When NaLi2Nb3Rh3In3 in Imm2 is calculated with HSE06 hybrid DFT, the average bond length from Na to its 8 closest atoms is 2.782 angstrom.

When NaLi2Lu3Rh3Sb3 in Imm2 is calculated with r2SCAN meta-GGA, the average bond length from Na to its 8 closest atoms is 2.888 angstrom.